Computed values

We ran r2SCAN+U on Ni2TiO4 (nickel orthotitanate) (Fd-3m) and found that its lead of parallel spins over the best other order is 1 meV per magnetic atom. When KAg23YNi7F48 (P-1) is calculated with r2SCAN+U, the lead of parallel spins over the best other order is -44.2 meV per magnetic atom.